First-principles data

When ordered In0.25Ga0.75P0.25As0.75 (space group P1) is calculated with DFT-HSE06, the calculated widest gap near the Fermi level is 1.025 eV and the calculated gap between filled and empty levels is 1.025 eV.
We ran DFT-HSE06 on anatase TiO2 (space group I41/amd) and found that its calculated widest gap near the Fermi level is 3.656 eV and its calculated gap between filled and empty levels is 3.656 eV. When it is measured, the band gap is 3.2 eV (anatase, bulk value).
We ran HSEsol on a neutral Br vacancy in Cs2PtCl2Br2 (space group Pmm2) (28-atom cell) and found that its calculated widest gap near the Fermi level is 2.390 eV, its calculated gap between filled and empty levels is 2.390 eV, its net spin moment of the cell is 1 μB and its largest spin moment on one atom is 0.579 μB.
We ran DFT-HSE06 on a neutral Se-on-Te antisite (site 5 of 5) in ordered GeS0.125Se0.25Te0.625 (space group Pm) (32-atom cell) and found that its calculated widest gap near the Fermi level is 0.563 eV and its calculated gap between filled and empty levels is 0.563 eV.
When a P dopant on an As site (site 2 of 2) in Ti3Ni4As4 (space group I-42m) (1 in 12) is calculated with DFT-HSE06, the calculated widest gap near the Fermi level is 1.099 eV and the calculated gap between filled and empty levels is 1.099 eV.
We ran SCAN on CaWO4 (space group I41/a) and found that its calculated widest gap near the Fermi level is 4.685 eV and its calculated gap between filled and empty levels is 4.685 eV.
When a Cd dopant on an In site in In2MnTeO8 (space group Cmmm) (1 in 4) is calculated with DFT-HSE06, the calculated widest gap near the Fermi level is 1.297 eV, the calculated gap between filled and empty levels is 0.000 eV, the net spin moment of the cell is 5 μB and the largest spin moment on one atom is 3.022 μB.
We ran PBEsol0 on a neutral Se vacancy (next to 4 Zn) in ordered Cd0.25Zn0.75Se0.5Te0.5 (space group R3m) (32-atom cell) and found that its calculated widest gap near the Fermi level is 2.093 eV and its calculated gap between filled and empty levels is 2.093 eV.
When MgCoF4 (space group Cmmm) (under +1% of biaxial strain in the (001) plane ({001} on the underlying tetragonal axes)) is calculated with SCAN (remark: doubtful), the calculated widest gap near the Fermi level is 2.035 eV.
We ran DFT-r2SCAN on a Ga dopant on an Ag site in AgAlS2 (space group P3m1) (1 in 9) and found that its calculated widest gap near the Fermi level is 1.604 eV and its calculated gap between filled and empty levels is 1.604 eV. Measurements on undoped AgAlS2 (chalcopyrite, I-42d) find a band gap of 3.13 eV.
We ran optB86b-vdW on YCuOSe (space group P4/nmm) and found that its calculated widest gap near the Fermi level is 1.280 eV and its calculated gap between filled and empty levels is 1.280 eV. Measurements on it find an optical gap of 2.58 eV (polycrystal, bulk).
When LaRhC2 (space group P41) is calculated with DFT-HSE06, the calculated widest gap near the Fermi level is 0.224 eV and the calculated gap between filled and empty levels is 0.224 eV.
When K2CaSnO4 (space group P2/m) is calculated with r2SCANh, the calculated widest gap near the Fermi level is 3.526 eV and the calculated gap between filled and empty levels is 3.526 eV.
We ran DD-r2SCANH on Ag2Al2S3Te (space group C2) and found that its calculated widest gap near the Fermi level is 3.096 eV and its calculated gap between filled and empty levels is 3.096 eV.
We ran B3LYP+SOC on a neutral S vacancy (site 5 of 6) in Cd2Zn5S6Te (space group R3m) (42-atom cell) and found that its calculated widest gap near the Fermi level is 1.159 eV and its calculated gap between filled and empty levels is 1.159 eV.
When RbKSe5 (space group Cm) is calculated with DFT-PBEsol, the calculated widest gap near the Fermi level is 0.592 eV and the calculated gap between filled and empty levels is 0.592 eV.
We ran vdW-DF2 on Cd substituting for Te (site 3 of 3) in α-As2Te3 (space group C2/m) (1 in 18) and found that its calculated widest gap near the Fermi level is 0.289 eV and its calculated gap between filled and empty levels is 0.289 eV. As measured, undoped As2Te3 (C2/m) has a band gap of 1.0 eV (298 K).
We ran DFT (LDA) on a Tl dopant on an Al site (site 1 of 5) in ordered In0.125Ga0.25Al0.625As (space group Cm) (1 in 10) and found that its calculated widest gap near the Fermi level is 0.600 eV and its calculated gap between filled and empty levels is 0.600 eV.
We ran B1WC on SC16 GaAs and found that its calculated widest gap near the Fermi level is 0.301 eV and its calculated gap between filled and empty levels is 0.301 eV. Experimentally, GaAs (phase not stated) has a band gap of 1.42 eV (approximate, undoped).